Task: estimate the PET-OMAD-S (machine-learned potential) result for orthorhombic TiMo4 (Fmmm, No. 69).
Answer: K0 218 GPa

Q: What does PBE give for In3Al2GaN6 (C2/m)?
A: The K0 is 192 GPa.